Simulation summary

B2GP-PLYP-D3(BJ)//ωB97X-D3(BJ) gives the gas-phase dissociative ionization e⁻ + SiMe(OEt) → Si(OEt) + CH3⁺ + 2 e⁻ (remark: not checked against measurements) a thermochemical threshold Eth(0 K) of 12.82 eV. r2SCAN-D4//ωB97X-D3(BJ) predicts that the gas-phase dissociative electron attachment e⁻ + MnMe(CO) → Mn(CO) + CH3⁻ (remark: not checked against measurements; a structure keeps a stray imaginary mode; a ligand is only loosely held, with no true bond) has a thermochemical threshold Eth(0 K) of 2.96 eV. ωB97M-V//ωB97X-D3(BJ) gives the gas-phase dissociative ionization e⁻ + Hf(NMe2)2 → Hf(NMe2) + NMe2⁺ + 2 e⁻ (remark: not checked against measurements; a ground state's spin is unsure; the ion is taken intact, though it has a lower isomer) a thermochemical threshold Eth(0 K) of 12.71 eV. PBE0-D3(BJ)//ωB97X-D3(BJ) gives the gas-phase ion-pair formation e⁻ + Si(SiMe3)Cl3 → SiCl3⁻ + SiMe3⁺ + e⁻ (remark: not checked against measurements) a thermochemical threshold Eth(0 K) of 6.91 eV. PBE0-D3(BJ)//ωB97X-D3(BJ) predicts that the gas-phase ion-pair formation e⁻ + BMe2(iPr) → BMe(iPr)⁺ + CH3⁻ + e⁻ (remark: not checked against measurements) has a thermochemical threshold Eth(0 K) of 10.24 eV. B2GP-PLYP-D3(BJ)//ωB97X-D3(BJ) predicts that the gas-phase electron-impact dissociative ionization e + SiCl(NH2)2 → Si(NH2)2⁺ + Cl + 2e (remark: not checked against measurements) has a thermochemical threshold Eth(0 K) of 10.88 eV. B2GP-PLYP-D3(BJ)//ωB97X-D3(BJ) gives gas-phase negative ion formation via e⁻ + SbHCl → SbH + Cl⁻ (remark: not checked against measurements) a thermochemical threshold Eth(0 K) of -0.42 eV. B2GP-PLYP-D3(BJ)//ωB97X-D3(BJ) predicts that the gas-phase dissociative electron attachment e⁻ + Nb(NEt2)2 → Nb(NEt2)⁻ + NEt2 (remark: not checked against measurements; spin-contaminated) has a thermochemical threshold Eth(0 K) of 3.37 eV. ωB97M-V//ωB97X-D3(BJ) gives the gas-phase dissociative ionization e⁻ + SnH2(PMe3) → SnH(PMe3)⁺ + H + 2 e⁻ (remark: not checked against measurements) a thermochemical threshold Eth(0 K) of 8.57 eV. PBE0-D3(BJ)//ωB97X-D3(BJ) gives the gas-phase ion-pair formation e⁻ + Mo(NtBu)(NH2) → Mo(NtBu)⁺ + NH2⁻ + e⁻ (remark: not checked against measurements) a thermochemical threshold Eth(0 K) of 9.30 eV. CCSD(T)//ωB97X-D3(BJ) gives the polar dissociation of an isolated TaF(NH2) molecule to Ta(NH2)⁺ and F⁻ by electron impact (remark: not checked against measurements; a ground state's spin is unsure) a thermochemical threshold Eth(0 K) of 10.18 eV. B2GP-PLYP-D3(BJ)//ωB97X-D3(BJ) predicts that H atom elimination from BHFCl upon gas-phase electron capture to leave the BFCl⁻ anion (remark: not checked against measurements) has a thermochemical threshold Eth(0 K) of 3.20 eV. r2SCAN-D4//ωB97X-D3(BJ) gives gas-phase negative ion formation via e⁻ + GeFCl2 → GeFCl + Cl⁻ (remark: not checked against measurements) a thermochemical threshold Eth(0 K) of -1.56 eV. ωB97M-V//ωB97X-D3(BJ) gives the gas-phase dissociative electron attachment e⁻ + Ru(CO)4(SMe2) → Ru(CO)4⁻ + Me2S (remark: not checked against measurements) a thermochemical threshold Eth(0 K) of -0.63 eV. ωB97M-V//ωB97X-D3(BJ) predicts that the gas-phase dissociative ionization e⁻ + Ge(OH)(acac) → Ge(acac) + OH⁺ + 2 e⁻ (acac: acetylacetonato) (remark: not checked against measurements) has a thermochemical threshold Eth(0 K) of 17.43 eV. ωB97M-V//ωB97X-D3(BJ) gives dissociative electron capture by V(SH) to form V + SH⁻ in the gas phase (remark: not checked against measurements; a ground state's spin is unsure) a thermochemical threshold Eth(0 K) of 0.86 eV. B2GP-PLYP-D3(BJ)//ωB97X-D3(BJ) gives the capture of a free electron by vapor-phase Mo(CO)5(PH3) with dissociation to Mo(CO)4(PH3)⁻ + CO (remark: not checked against measurements) a thermochemical threshold Eth(0 K) of 0.22 eV. r2SCAN-D4//ωB97X-D3(BJ) predicts that the gas-phase dissociative ionization e⁻ + NbF2Cl → NbF2⁺ + Cl + 2 e⁻ (remark: not checked against measurements) has a thermochemical threshold Eth(0 K) of 12.72 eV. ωB97M-V//ωB97X-D3(BJ) gives the gas-phase dissociative ionization e⁻ + Mo(tBu)Cl5 → Mo(tBu)Cl4 + Cl⁺ + 2 e⁻ (remark: not checked against measurements; the neutral has a lower form) a thermochemical threshold Eth(0 K) of 14.16 eV. ωB97M-V//ωB97X-D3(BJ) predicts that the reaction Ru(NH2)3(g) + e⁻ → Ru(NH2)2⁺(g) + NH2(g) + 2e⁻ (remark: not checked against measurements) has a thermochemical threshold Eth(0 K) of 10.58 eV. r2SCAN-D4//ωB97X-D3(BJ) gives the gas-phase electron-impact dissociative ionization e + CoCl2Br → CoClBr⁺ + Cl + 2e (remark: not checked against measurements) a thermochemical threshold Eth(0 K) of 12.30 eV. r2SCAN-D4//ωB97X-D3(BJ) predicts that the gas-phase dissociative electron attachment e⁻ + Cu(hfac)(vtms) → Cu(hfac)⁻ + SiMe3(vinyl) (hfac: hexafluoroacetylacetonato, vtms: vinyltrimethylsilane) (remark: not checked against measurements) has a thermochemical threshold Eth(0 K) of 0.53 eV. B2GP-PLYP-D3(BJ)//ωB97X-D3(BJ) predicts that the gas-phase dissociative ionization e⁻ + As(OEt)3 → As(OEt)2 + OEt⁺ (rearranged) + 2 e⁻ (remark: not checked against measurements) has a thermochemical threshold Eth(0 K) of 9.61 eV. ωB97M-V//ωB97X-D3(BJ) predicts that the gas-phase ion-pair formation e⁻ + SnMe3I → SnMe2I⁺ + CH3⁻ + e⁻ (remark: not checked against measurements) has a thermochemical threshold Eth(0 K) of 9.67 eV. ωB97M-V//ωB97X-D3(BJ) predicts that the gas-phase dissociative ionization e⁻ + PHMe2 → PMe2⁺ + H + 2 e⁻ (remark: not checked against measurements) has a thermochemical threshold Eth(0 K) of 11.16 eV. CCSD(T)//ωB97X-D3(BJ) predicts that the gas-phase dissociative ionization e⁻ + TeCl(NH2) → Te(NH2)⁺ + Cl + 2 e⁻ (remark: not checked against measurements; a ground state's spin is unsure) has a thermochemical threshold Eth(0 K) of 10.89 eV. B2GP-PLYP-D3(BJ)//ωB97X-D3(BJ) predicts that the gas-phase dissociative ionization e⁻ + BMe(PH3) → B(PH3) + CH3⁺ + 2 e⁻ (remark: not checked against measurements; a ground state's spin is unsure) has a thermochemical threshold Eth(0 K) of 13.45 eV. PBE0-D3(BJ)//ωB97X-D3(BJ) gives the gas-phase ion-pair formation e⁻ + HfCpH3 → HfH3⁺ + Cp⁻ + e⁻ (remark: not checked against measurements) a thermochemical threshold Eth(0 K) of 10.49 eV. PBE0-D3(BJ)//ωB97X-D3(BJ) predicts that gas-phase negative ion formation via e⁻ + GeF4(PH3) → GeF3(PH3) + F⁻ (remark: not checked against measurements) has a thermochemical threshold Eth(0 K) of 1.66 eV. r2SCAN-D4//ωB97X-D3(BJ) gives the gas-phase dissociative ionization e⁻ + SnMeBr2 → SnBr2 + CH3⁺ + 2 e⁻ (remark: not checked against measurements) a thermochemical threshold Eth(0 K) of 11.10 eV. B2GP-PLYP-D3(BJ)//ωB97X-D3(BJ) predicts that the production of CH2⁻ plus HCO by dissociative attachment of a free electron to vapor-phase CH2CHO (parent molecule: vinoxy radical) (remark: not checked against measurements) has a thermochemical threshold Eth(0 K) of 3.57 eV. PBE0-D3(BJ)//ωB97X-D3(BJ) predicts that the gas-phase dissociative electron attachment e⁻ + GaH2(OSiMe3) → GaH2⁻ + OSiMe3 (remark: not checked against measurements) has a thermochemical threshold Eth(0 K) of 3.45 eV.